Computed values

Rb4Bi4O11F [P4/mmm, No. 123]
functional: r²SCAN+rVV10
enthalpy of formation: -1.4 eV atom⁻¹

PbSnGe2Te4 [R3m, No. 160], temperature: 900, bands: hse06, carriers: electrons, doping: 19
functional: strained cells' stresses (r²SCAN+rVV10)
longitudinal elastic stiffness given to AMSET: 65 GPa